* orthorhombic ZrNiInSe3 (space group Cmcm): r2SCAN a-axis lattice constant 3.717 Å, unit-cell parameter b 14.39 Å, c 10.00 Å
* HfZr3GaSi (space group C2): PET-MAD-S 1.6 (machine-learned potential) bulk modulus B 100 GPa
* orthorhombic Cs2KRbMg2Cd2Sb4 (space group Fmm2): PBEsol formation energy referenced to the Pmm2 phases of CsRbMgCdSb2 and CsKMgCdSb2 -0.066 meV atom⁻¹
* monoclinic SrSbO3 (space group C2/m): r2SCAN atomic volume 14.3 Å^3/atom
* orthorhombic C3N (space group Cmmm), neutral V_C (site 1 of 2), cell size N_atoms = 32: r2SCAN+D3(BJ) avg. 1NN radial relaxation around the defect (+ outward, − inward) 0.034 Å, maximum displacement of a host atom from its unrelaxed position 0.087 Å
* monoclinic PtS2Cl2 (space group C2/m): rVV10 shear modulus (VRH average) 22.67 GPa, Hill-averaged Young's modulus 57.12 GPa, ν_H 0.260
* Pt6Ge3Si (space group C2/m), neutral Pt vacancy (next to 3 Ge, 4 Pt and 2 Si), 30-atom cell, from the pure elements: PBEsol formation energy E_f 1.08 eV
* triclinic strontium metasilicate (space group P-1): PBEsol ΔH_f -3.10 eV atom⁻¹; vs expt.: SrSiO3 (C2/c): formation enthalpy = -1633.9 kJ/mol (298 K)